Calculated properties

RuZn$_{3}$ in I4/mmm, 99Ru Mössbauer resonance
functional: DFT-r2SCAN
Ru Mössbauer isomer shift with respect to ruthenium metal: -0.58 mm/s
electric quadrupole interaction parameter eQV_zz for ruthenium: -0.71 mm/s
principal component of the electric field gradient at the ruthenium site: -9.23 ×10²¹ V/m²
quadrupole asymmetry parameter for ruthenium: 0.00